DFT results

We ran optB88-vdW//rev-vdW-DF2 on CH$_2$CC* dissociation into CHCC* and H* on the Si-terminated C49-TiSi$_2$(021) surface (a < c < b) (remark: the same calculation in rev-vdW-DF2 missed its lab check) and found that its barrier height from the adsorbed reactant to the transition state is 0.96 eV.